DFT results

one Mo atom on free-standing graphene with a single C vacancy whose 3 rim atoms are replaced by N by HSE06+rVV10 on r²SCAN+rVV10 geometries (remark: not checked against measurements; leaving the opening costs more) => cross-layer diffusion barrier starting at the landing site 2.81 eV
individual Cr atom on a free-standing 1H-MoTe2 membrane with a single-atom Mo vacancy by rev-vdW-DF2 on r²SCAN+rVV10 geometries (remark: not checked against measurements; a trap on the path costs more to leave; leaving the opening costs more) => cross-layer diffusion barrier starting at the landing site 0.11 eV
single tin adatom on a suspended hexagonal SiO2 bilayer without defects by r²SCAN+rVV10 (remark: not checked against measurements) => cross-layer diffusion barrier starting at the landing site 1.72 eV
one Ta atom on a free-standing 1H-WSe2 sheet missing one complete WSe_6 trigonal prism by HSE06+rVV10 on r²SCAN+rVV10 geometries (remark: not checked against measurements; may not be converged; the empty opening is metastable; leaving the opening costs more) => cross-layer diffusion barrier starting at the landing site 0.46 eV
one Ti adatom on free-standing monolayer 1H-MoS2 with three vacant S columns around one ring by HSE06+rVV10 on r²SCAN+rVV10 geometries (remark: not checked against measurements; assumes that the spin changes freely; leaving the opening costs more) => cross-layer diffusion barrier starting at the landing site 1.74 eV
one Li atom on free-standing pristine monolayer h-BN, at 2% biaxial tension by HSE06+rVV10 on r²SCAN+rVV10 geometries (remark: not checked against measurements) => cross-layer diffusion barrier starting at the landing site 6.05 eV
one Ir atom on free-standing monolayer 1H-MoSe2 with a vacancy of one Mo and three of its Se neighbours (cut from the upper face) by r²SCAN+rVV10 (remark: not checked against measurements; the top is a crossing of two electronic states; leaving the opening costs more) => through-sheet diffusion barrier from above, starting at the landing site 0.20 eV, crossing barrier from the lower face to the upper face, with the landed adatom as initial state 0.14 eV
single Cu atom on unsupported monolayer hexagonal BN with one B vacancy at 4% equibiaxial tensile strain by HSE06+rVV10 on r²SCAN+rVV10 geometries (remark: not checked against measurements; leaving the opening costs more) => cross-layer diffusion barrier starting at the landing site 0.34 eV
lone sodium adatom on suspended monolayer graphene with a single C vacancy whose 3 bordering atoms are all nitrogen substitutionals by r²SCAN+rVV10 (remark: not checked against measurements) => cross-layer diffusion barrier starting at the landing site 4.54 eV
one oxygen atom on free-standing single-layer hexagonal BN containing a single boron vacancy by HSE06-D3(BJ) on r²SCAN+rVV10 geometries (remark: r2SCAN+rVV10 missed the one such barrier measured; a lower path may be missing; only between two bound sites, not for getting free; leaving the opening costs more; partly strain, at r2SCAN+rVV10's lattice constant) => barrier height for translocation through the sheet starting from where it lands 0.44 eV
Li single atom + V_S(top) + V_S(bottom), nearest pair, in free-standing 1T-PtS2 monolayer by RPBE on r²SCAN+rVV10 geometries (remark: not checked against measurements; the empty opening is metastable) => cross-layer diffusion barrier starting at the landing site 1.44 eV
single Rh atom on freestanding 1H-MoS2 monolayer with two adjacent S column vacancies (four S atoms missing) by rev-vdW-DF2 on r²SCAN+rVV10 geometries (remark: not checked against measurements; leaving the opening costs more) => cross-layer diffusion barrier starting at the landing site 1.48 eV
one Ag atom on suspended single-layer h-BN with a double vacancy by r²SCAN+rVV10 (remark: not checked against measurements; leaving the opening costs more) => cross-layer diffusion barrier starting at the landing site 0.11 eV
InSe monolayer, free-standing, with one top-side Se point vacancy and one Au atom by HSE06+rVV10 on r²SCAN+rVV10 geometries (remark: not checked against measurements) => through-sheet diffusion barrier from above, starting at the landing site 2.15 eV, crossing barrier from the lower face to the upper face, with the landed adatom as initial state 0.08 eV
one Sr atom on a free-standing graphene membrane from which one C atom has been removed by HSE06+rVV10 on r²SCAN+rVV10 geometries (remark: not checked against measurements) => cross-layer diffusion barrier starting at the landing site 7.68 eV
one Rh atom on free-standing pristine graphene, at 2% biaxial tension by HSE06+rVV10 on r²SCAN+rVV10 geometries (remark: not checked against measurements) => cross-layer diffusion barrier starting at the landing site 8.67 eV
one magnesium atom on an unsupported 1T-phase TiS2 monolayer with one sulfur vacancy on the upper side by RPBE on r²SCAN+rVV10 geometries (remark: not checked against measurements; a trap on the path costs more to leave; assumes that the spin changes freely) => through-sheet diffusion barrier from above, starting at the landing site 1.49 eV, crossing barrier from the lower face to the upper face, with the landed adatom as initial state 2.07 eV
one Au atom on defect-free freestanding single-layer 1T-PtS2 by RPBE on r²SCAN+rVV10 geometries (remark: not checked against measurements) => cross-layer diffusion barrier starting at the landing site 2.45 eV
one Co atom on defect-free freestanding single-layer 1T-TiS2 by rev-vdW-DF2 on r²SCAN+rVV10 geometries (remark: not checked against measurements) => cross-layer diffusion barrier starting at the landing site 1.71 eV
Cu adatom on monolayer 1H-MoS2 (free-standing, one S vacancy in the upper face) under 2% biaxial tension by r²SCAN+rVV10 (remark: not checked against measurements) => through-sheet diffusion barrier from above, starting at the landing site 3.77 eV, crossing barrier from the lower face to the upper face, with the landed adatom as initial state 2.82 eV
one Ti atom on free-standing monolayer h-BN with a single B vacancy whose 3 rim atoms are replaced by O by RPBE on r²SCAN+rVV10 geometries (remark: not checked against measurements) => cross-layer diffusion barrier starting at the landing site 2.20 eV
one Ca atom on a free-standing 1H-MoS2 sheet missing one complete MoS_6 trigonal prism by RPBE on r²SCAN+rVV10 geometries (remark: not checked against measurements; the empty opening is metastable; leaving the opening costs more) => cross-layer diffusion barrier starting at the landing site 0.84 eV
one Na atom on free-standing pristine monolayer 1H-WSe2 by rev-vdW-DF2 on r²SCAN+rVV10 geometries (remark: not checked against measurements) => cross-layer diffusion barrier starting at the landing site 6.05 eV
one Ir atom on free-standing pristine monolayer 1H-TaS2 by r²SCAN+rVV10 on rev-vdW-DF2 geometries (remark: not checked against measurements; a trap on the path costs more to leave; noisy, as this method makes the sheet falsely magnetic) => cross-layer diffusion barrier starting at the landing site 2.44 eV
single Sb atom on freestanding pristine monolayer 1H-WS2 by RPBE on r²SCAN+rVV10 geometries (remark: not checked against measurements; assumes that the spin changes freely) => cross-layer diffusion barrier starting at the landing site 8.48 eV
one K atom on free-standing monolayer 1H-MoS2 with two S vacancies, one in each face and as close as they can be by rev-vdW-DF2 on r²SCAN+rVV10 geometries (remark: not checked against measurements) => cross-layer diffusion barrier starting at the landing site 7.59 eV
single Sc adatom on a free-standing h-BN monolayer containing a single N vacancy by rev-vdW-DF2 on r²SCAN+rVV10 geometries (remark: not checked against measurements; a trap on the path costs more to leave) => through-sheet diffusion barrier from above, starting at the landing site 2.80 eV, crossing barrier from the lower face to the upper face, with the landed adatom as initial state 2.81 eV
one Ta atom on free-standing monolayer 1H-MoS2 with a 21.8° tilt boundary of pentagons and heptagons, with Mo-Mo bonds by rev-vdW-DF2 on r²SCAN+rVV10 geometries (remark: not checked against measurements; leaving the opening costs more) => cross-layer diffusion barrier starting at the landing site 1.04 eV, trans-sheet penetration energy barrier measured from the deepest adsorption or binding site 1.06 eV
one Cl atom + free-standing SV graphene (one C vacancy) by r²SCAN+rVV10 (remark: r2SCAN+rVV10 missed the one such barrier measured; the atom probably desorbs more easily than it passes) => barrier height for translocation through the sheet starting from where it lands 4.04 eV
one tungsten atom on an unsupported 1T-phase PtSe2 monolayer with one selenium vacancy on the upper side by HSE06+rVV10 on r²SCAN+rVV10 geometries (remark: not checked against measurements; may not be converged; a trap on the path costs more to leave; from below, a trap on the path costs more to leave; assumes that the spin changes freely) => through-sheet diffusion barrier from above, starting at the landing site 3.24 eV, crossing barrier from the lower face to the upper face, with the landed adatom as initial state 0.05 eV
one W atom on defect-free freestanding single-layer 1T-HfS2 by HSE06+rVV10 on r²SCAN+rVV10 geometries (remark: not checked against measurements) => cross-layer diffusion barrier starting at the landing site 2.65 eV
lone Ca atom on free-standing defective graphene with a two-atom vacancy by HSE06+rVV10 on r²SCAN+rVV10 geometries (remark: not checked against measurements) => cross-layer diffusion barrier starting at the landing site 3.52 eV